Computed values

Within r2SCAN meta-GGA, VCoSi (Pnma) is found to have a mean density of states in a window of roughly ±0.4 eV centred on E_F of 0.623 states/eV per atom.
Within HSE06 hybrid DFT, Cu₂CdSiO₄ (Pmn2₁) is found to have a computed band gap of 0.99 eV.
A (1 0 0)-oriented surface of VPd₇ (I4/mmm) (3.9 Å film) was studied in r²SCAN+rVV10, where its mean density of states in a window of roughly ±0.2 eV centred on E_F equals 0.787 states/eV per atom.
The neutral point defect Va(Ti) (next to 4 Ti and 12 Zn) in ZrTi₃Zn₈ (P3m1) (36-atom cell, from the pure elements) was studied in HSE06 hybrid DFT (remark: doubtful: it includes the strain energy of another functional's geometry), where its E_f equals 2.45 eV.